Simulation summary

| Compound | Space group | Theory | Remark | Result |
|---|---|---|---|---|
| Li3PrBi2 | P-3m1 | DFT-r2SCAN | 4f moments left out | magnetization M 0.00 μB per atom |
| TaNI | Pmmn | r²SCAN+rVV10 | - | mass density 8.18 g/cm3; energy relative to competing phases 99 meV/atom; E<sub>coh</sub> per atom 5.80 eV per atom; density of states at the Fermi energy 0.23 per eV per atom |